Calculated properties

ZrTiSe2S2 in Cmmm
functional: PBEsol
formation energy per atom: -1.20 eV/atom

CaBe2Ge2 in P4/nmm
functional: PBE
electronic DOS in a window of about ±0.4 eV centered on the Fermi energy: 0.146 states/eV per atom